[r2SCAN] CoNi2RhSc4 (No. 166): absorptive part of the interband relative permittivity at 0.5 eV = 46, absorptive part of the interband relative permittivity at 0.75 eV = 25, absorptive part of the interband relative permittivity at 1 eV = 25, absorptive part of the interband relative permittivity at 1.25 eV = 26, absorptive part of the interband relative permittivity at 1.5 eV = 18, absorptive part of the interband relative permittivity at 2 eV = 10
[r2SCAN] AlCrIrV (No. 216): absorptive part of the interband relative permittivity at 3 eV = 29, absorptive part of the interband relative permittivity at 5 eV = 8.6
[r2SCAN] Cu2RhSn (No. 123): absorptive part of the interband relative permittivity at 3 eV = 12, absorptive part of the interband relative permittivity at 5 eV = 8.4
[r2SCAN] Cu4La2Zn5 (No. 69): absorptive part of the interband relative permittivity at 3 eV = 11, absorptive part of the interband relative permittivity at 5 eV = 7.5
[r2SCAN] Ga5In (No. 123): absorptive part of the interband relative permittivity at 3 eV = 4.4, absorptive part of the interband relative permittivity at 5 eV = 0.88
[r2SCAN] CrNi5Pd2 (No. 139): absorptive part of the interband relative permittivity at 3 eV = 13, absorptive part of the interband relative permittivity at 5 eV = 5.4
[r2SCAN] Mn4Ta5Ti (No. 123): absorptive part of the interband relative permittivity at 0.5 eV = 40, absorptive part of the interband relative permittivity at 0.75 eV = 33, absorptive part of the interband relative permittivity at 1 eV = 23, absorptive part of the interband relative permittivity at 1.25 eV = 30, absorptive part of the interband relative permittivity at 1.5 eV = 29, absorptive part of the interband relative permittivity at 2 eV = 31
[r2SCAN] Cu8Sr3Zn3 (No. 71): absorptive part of the interband relative permittivity at 0.5 eV = 99, absorptive part of the interband relative permittivity at 0.75 eV = 50, absorptive part of the interband relative permittivity at 1 eV = 34, absorptive part of the interband relative permittivity at 1.25 eV = 24, absorptive part of the interband relative permittivity at 1.5 eV = 16, absorptive part of the interband relative permittivity at 2 eV = 9.3
[r2SCAN] Ba2GaPt4Sn3 (No. 115): absorptive part of the interband relative permittivity at 0.5 eV = 68, absorptive part of the interband relative permittivity at 0.75 eV = 52, absorptive part of the interband relative permittivity at 1 eV = 37, absorptive part of the interband relative permittivity at 1.25 eV = 25, absorptive part of the interband relative permittivity at 1.5 eV = 20, absorptive part of the interband relative permittivity at 2 eV = 15
[r2SCAN] NbRhTaTi (No. 216): absorptive part of the interband relative permittivity at 0.5 eV = 80, absorptive part of the interband relative permittivity at 0.75 eV = 67, absorptive part of the interband relative permittivity at 1 eV = 73, absorptive part of the interband relative permittivity at 1.25 eV = 68, absorptive part of the interband relative permittivity at 1.5 eV = 36, absorptive part of the interband relative permittivity at 2 eV = 43
[r2SCAN] Mg5NiPt4 (No. 123): absorptive part of the interband relative permittivity at 3 eV = 9.7, absorptive part of the interband relative permittivity at 5 eV = 4.7
[r²SCAN+rVV10] Ag6S2Te (No. 12): absorptive part of the interband relative permittivity at 0.5 eV = 1.2, absorptive part of the interband relative permittivity at 0.75 eV = 0.88, absorptive part of the interband relative permittivity at 1 eV = 0.71, absorptive part of the interband relative permittivity at 1.25 eV = 4.6, absorptive part of the interband relative permittivity at 1.5 eV = 7.7, absorptive part of the interband relative permittivity at 2 eV = 8.2